| Crystal | Symmetry | measured | Method | Theoretical smallest direct gap [eV] |
|---|---|---|---|---|
| wurtzite InN | P63mc | band gap = 0.7 eV (approximate) | r2SCANh | 0.680 |